First-principles data

Task: estimate the hybrid DFT (HSE06) result for Mn replacing Ga in β-gallium oxide (charge 0, spin 2, on the Ga site with 6 O at a mean 2.00 Å, about C1 symmetry, nucleus: Mn with 6 O at 1.92 to 2.21 Å, part of the defect and with the most spin) (remark: not checked against measurements).
Answer: quadrupole coupling eQVzz/h of ⁵⁵Mn -60.3 MHz and field-gradient asymmetry η 0.21

Q: What does r²SCAN on HSE06 geometries give for Mn on Ga's site in InGaZnO4 (P2/m) (Ga and Zn ordered in rows, charge +1, spin 3/2, about Cs symmetry, nucleus: Mn with 5 O at 1.78 to 2.02 Å, part of the defect and with the most spin) (remark: not checked against measurements)?
A: The quadrupole coupling eQVzz/h of ⁵⁵Mn is 36.2 MHz.